Simulation summary

- CsBaAs (F4̄3m): HSE06 computed bandgap 1.3 eV
- LaSc2N3 (P21/m): r2SCAN computed bandgap 0.0 eV
- Ag₂BiIO₆ (R3̄): HSE06 computed bandgap 2.4 eV
- BiNbSb2Te6 (P1), no spin: r²SCAN+rVV10 computed bandgap 0.0 eV
- Co₄Zn₅ (I4/mmm): r2SCAN computed bandgap 0.0 eV
- Cs₂TlGaO₄ (I4̄): HSE06 computed bandgap 2.9 eV
- CaLu₆SnO₁₂ (R3): HSE06 computed bandgap 5.4 eV
- Zr₂IrSn (P1̄), NM calculation: r2SCAN computed bandgap 0.0 eV
- MgCO₃·5H₂O (P1̄): HSE06 computed bandgap 6.7 eV
- K₃(TeO₃)I (P3): HSE06 computed bandgap 5.1 eV
- K₇P₃ (R3̄m): HSE06 with spin-orbit coupling computed bandgap 0.5 eV
- InVO₃ (C2): r²SCAN+U computed bandgap 1.1 eV